Simulation summary

1. α-Ge: HSEsol magnetic moment 0.00 μB/atom
2. Ag3BiTe4 (space group R3m): r2SCAN+rVV10 formation energy -0.02 eV/atom
3. BiIn₄Te₃(101) surface (space group I4/mmm): RPBE (remark: perhaps lowered by a distortion) surface energy 0.15 J/m2
4. perovskite GaO₃Y, interstitial F (Fᵢ): the study of a defect (r2SCAN, against HSE06's band edges) defect's formation energy in mid-gap, under the growth that favours it 3.70 eV, interstitial's formation energy in mid-gap, from its element 0.20 eV
5. ZrNbO4F (space group Cc): HSE06 calculated band gap 4.60 eV
6. CeBi2O4Se (space group P4/mmm): HSE06 calculated least direct gap 1.50 eV, calculated band gap with spin-orbit coupling 0.72 eV
7. MgSe₃Zn₂ (space group Cc), neutral vacancy on the Se sublattice (VSe), Se-rich: r2SCAN+rVV10 formation energy 3.95 eV
8. Al₆Lu₁₇O₃₆Pd (space group P1): r2SCAN density 8.59 g/cm³, energy above competing phases 57 meV/atom, cohesive energy 6.91 eV/atom